Calculated properties

Crystal; System; Theory; Remark; Result
the reaction N2H4* → 2 NH2* on Ru(0001) precovered with 1.9 (EtCp) per nm²; 1.59 nm² cell; r2SCAN+rVV10//rev-vdW-DF2; the same calculation in rev-vdW-DF2 missed its lab check on clean surfaces' barriers; "activation energy from the adsorbed reactant 0.33 eV; reverse activation energy relative to the separately adsorbed products 2.24 eV"
O interstitial in low-density amorphous InGaZnO4 (5.24 g/cm³); charge -1, with O bonded to Zn at 2.02 Å, In at 2.28 Å, In at 2.46 Å; DFT-r2SCAN; a learned potential made the glass; Bader partial charge on that oxygen -0.79 e
non-crystalline SiO2 with 4.1 OH groups per square nanometre and Ru(CO)3(tmm·H) grafted onto O by reaction of Ru(tmm)(CO)3 with a surface O-H group; reaction Ru(CO)3(tmm·H)* + H2 → Ru(CO)2(tmm·H)(H2)* + CO, 1.45 nm² cell, gas at 10 Pa; transition-state theory on r2SCAN+rVV10; "not checked against measurements; a lower path may exist; one patch of a glass that a learned potential made; the ligand could probably leave far faster unaided; the slab has a lower form; with estimated vibrations"; "lg(A/s⁻¹) for the forward reaction of the adsorbed reactant, T = 250 °C 11.9; log10 of the first-order rate constant for reaction of the adsorbed species, in s⁻¹, at 250 °C -3.6"
dissociation of adsorbed TaH2 into TaH* and H* on Si-terminated TaSi2(10-12); -; rev-vdW-DF2; the surface itself rearranges; "transition-state Ta–H bond length for the bond being broken 2.82 Å; imaginary frequency of the transition state (magnitude, rigid slab) 535 cm⁻¹; Bader charge on the adsorbate in the transition state (net) -0.19 e; zero-point energy correction to the forward activation energy -0.07 eV"
Ruddlesden-Popper phase Sr2TiO4; (001) film at -3% biaxial strain, space group Cmce, the ideal Ruddlesden-Popper cell's axes a ≤ b; DFT (LDA); not checked against measurements; "unit-cell dimension a 3.719 Å; lattice constant b 3.719 Å; cell length c 12.736 Å; volume per formula unit 88.09 Å^3; average cation–anion–cation bond angle between linked octahedra 165.5 degrees"
gaseous TaCl(OEt); name: chloro(ethoxo)tantalum; PBE0-D3(BJ)//ωB97X-D3(BJ); "not checked against measurements; a ground state's spin is unsure"; "IP_vert 7.24 eV; adiabatic ionisation energy 6.96 eV; vertical electron affinity (VEA) 0.75 eV; EA_adiab 0.81 eV; anion vertical electron detachment energy (VEDE) 0.94 eV"
a-HfO2 with a surface OH coverage of 6.7 per nm²; "reaction O-[C5H13O2Si]* + Hf(NEtMe)4 → O-Hf(NEtMe)3* + [C5H13O2Si]NEtMe* (Hf(NEtMe)4 = tetrakis(ethylmethylamido)hafnium) at a full inhibitor layer of trimethoxy(propyl)silane (bound by Si(nPr)(OMe)3 + H* → SiC5H13O2* + CH4O; 2.5 per nm²), less one molecule per cell,, 1.19 nm² cell"; optB88-vdW//r2SCAN+rVV10; "not checked against measurements; one patch of a glass that a learned potential made; other bonds change too"; reaction energy to the adsorbed products, relative to the separated reactants -0.63 eV
Si-H bond cleavage in SiH(SiH3)2-H (Si cluster model) by aqueous F⁻; 3 further explicit waters, etchant at 1 mol/L, associative path; ωB97M-V/SMD//B3LYP-D4; this method missed its lab check; "electronic energy ΔE of the prereaction complex referenced to the free reactants -21.3 kJ/mol; electronic energy of the Si–F bond-forming first transition state with respect to the separated reactants 2.2 kJ/mol; relative electronic energy of the adduct intermediate (separated reactants set to zero) -8.1 kJ/mol; ΔE‡_elec (separated reactants → TS2, Si–H bond rupture with H transfer) 64.3 kJ/mol; electronic energy of the post-reaction complex with respect to the separated reactants -48.1 kJ/mol"